First-principles data

Ca3PdN (Pm-3m) was studied in DFT (r2SCAN), where its plasma frequency equals 3.69 eV, its rms Fermi velocity equals 4.89 ×10⁵ m/s and its resistivity times mean free path equals 20.0 ×10⁻¹⁶ Ω m².
Within r²SCAN+rVV10, Ba2SrSnO (Imma, orthorhombic) is found to have a nearest neighbours (Sr–O) of 2.62 Å, a nearest neighbours (Ba–O) of 2.70 Å and a nearest neighbours (Sr–Sn) of 3.60 Å.
Within hybrid DFT (HSE06), C14H12Cl2N2O (P-1) is found to have a calculated least direct gap of 3.17 eV and a calculated band gap with spin-orbit coupling of 3.14 eV.
Within DFT (r2SCAN), Cs2AgIrF6 (Fm-3m, cubic) is found to have a formation energy of -2.17 eV/atom.
C5H10N2O6 (P2_1, monoclinic) was studied in hybrid DFT (HSE06), where its calculated least direct gap equals 6.58 eV and its calculated band gap with spin-orbit coupling equals 6.58 eV.
Mn2AuC (R-3m, rhombohedral) was studied in DFT (r2SCAN), where its absorption of a small sphere in water (400 to 700 nm) equals 17 μm²/μm³ and its absorption of a small sphere in water (700 to 1350 nm) equals 5.0 μm²/μm³.
CuSnF5 (C2/c, monoclinic) was studied in DFT (r2SCAN), where its electrons per atom (filled shells, Cu 3d) equals 9.7, its band centre from the valence band top (filled shells, Cu 3d) equals -0.54 eV, its electrons per atom (filled shells, Sn 5s) equals 0.6, its band centre from the valence band top (filled shells, Sn 5s) equals -9.44 eV, its electrons per atom (filled shells, Sn 5p) equals 0.7 and its band centre from the valence band top (filled shells, Sn 5p) equals -7.95 eV.
Within DFT (r2SCAN), ScPtAl4Ge2 (R-3m, rhombohedral) is found to have a resistivity times mean free path along worst axis of 65.8 ×10⁻¹⁶ Ω m².